Calculated properties

HSE06+D3(BJ)//r2SCAN+rVV10 predicts that Zn_4 adsorbed on TMS-functionalized α-cristobalite SiO2(101) (2.4 O-TMS and 2.4 OH groups per nm²) (lowest-energy geometry found, no chemical reaction with the support) (remark: the same calculation in r2SCAN+rVV10 missed its lab check) has an average binding energy per atom of the supported cluster, free-atom reference (positive = bound) of 0.36 eV and a splitting energy into 2-atom + 2-atom adsorbed clusters of 0.13 eV.